DFT results

amorphous InGaO_x (In/Ga = 3/1), O atom (neighbours In at 2.04 Å (which has 4 O), In at 2.11 Å (6 O), In at 2.15 Å (5 O); 3.33 Å from the defect) at an O vacancy (charge +1; the missing O was bonded to 4 In; nearest metals In at 2.0 Å, In at 2.3 Å, In at 2.6 Å, In at 3.4 Å and In at 3.9 Å); r2SCAN (remark: a learned potential made the glass; it may ionize in a larger cell; this form is never the stable one in HSE06); s-projected atomic spin population (PAW sphere): 0.004 electrons; spin-up minus spin-down p occupancy of the atom's PAW sphere: 0.049 electrons
the reaction SiCl3OCH(CH3)2* → SiCl2OCH(CH3)2* + Cl* on Si-terminated C54-TiSi2(111); RPBE//rev-vdW-DF2 (remark: the reactant is unbound in this method, so this means little); transition-state energy relative to the adsorbed reactant: 0.97 eV